Computed values

Within r2SCAN, Co3Te4 (No. 227) is found to have a nearest neighbours (Co–Te) of 2.53 Å.
Ba6RhAu2 (No. 58) was studied in r2SCAN, where its nearest neighbours (Ba–Rh) equals 3.06 Å and its nearest neighbours (Ba–Au) equals 3.29 Å.
Within r2SCAN, Ba2Cu5Ga4 (No. 69) is found to have a nearest neighbours (Cu–Ga) of 2.44 Å and a nearest neighbours (Ba–Ga) of 3.31 Å.
Ti2NiSb (No. 11) was studied in r2SCAN, where its nearest neighbours (Ti–Ni) equals 2.42 Å and its nearest neighbours (Ni–Sb) equals 2.56 Å.
Within r2SCAN, Ag3O2(SeO4) (No. 36) is found to have a nearest neighbours (Se–O) of 1.64 Å and a nearest neighbours (Ag–O) of 2.03 Å.
SnIrSe4 (No. 12) was studied in r2SCAN+rVV10, where its nearest neighbours (Ir–Se) equals 2.48 Å and its nearest neighbours (Sn–Se) equals 2.70 Å.
Within r2SCAN+rVV10, Y4Bi2PTe (No. 10) is found to have a nearest neighbours (Y–P) of 2.89 Å, a nearest neighbours (Y–Bi) of 3.04 Å and a nearest neighbours (Y–Te) of 3.07 Å.
Within r2SCAN, TbIrSi (No. 62) is found to have a nearest neighbours (Ir–Si) of 2.46 Å and a nearest neighbours (Tb–Si) of 2.96 Å.
Within r2SCAN+rVV10, Rb3VTe2S2 (Fmm2) is found to have a nearest neighbours (V–S) of 2.12 Å, a nearest neighbours (V–Te) of 2.54 Å and a nearest neighbours (Rb–S) of 3.27 Å.
Within r2SCAN, Ag2Ga10Sn (Fmmm) is found to have a nearest neighbours (Ga–Ga) of 2.54 Å, a nearest neighbours (Ag–Ag) of 2.67 Å and a nearest neighbours (Ag–Sn) of 3.22 Å.
Within r2SCAN, Ba2Pt4AgGe3 (No. 115) is found to have a nearest neighbours (Pt–Ge) of 2.52 Å, a nearest neighbours (Pt–Ag) of 2.69 Å and a nearest neighbours (Ba–Pt) of 3.39 Å.
Within r2SCAN, MnPtZn2 (Fm-3m) is found to have a nearest neighbours (Mn–Zn) of 2.63 Å and a nearest neighbours (Pt–Zn) of 2.63 Å.
Hf3RuCu2 (No. 123) was studied in r2SCAN, where its nearest neighbours (Hf–Cu) equals 2.78 Å and its nearest neighbours (Hf–Ru) equals 2.79 Å.
Within r2SCAN, BaHfH6 (P2/c) is found to have a nearest neighbours (Hf–H) of 1.92 Å and a nearest neighbours (Ba–H) of 2.52 Å.
Within r2SCAN, VFe3Rh4 (No. 51) is found to have a nearest neighbours (Fe–Rh) of 2.58 Å and a nearest neighbours (V–Rh) of 2.61 Å.
CaCu4Ag8 (I4/mmm) was studied in r2SCAN, where its nearest neighbours (Cu–Cu) equals 2.55 Å, its nearest neighbours (Cu–Ag) equals 2.65 Å and its nearest neighbours (Ca–Ag) equals 3.20 Å.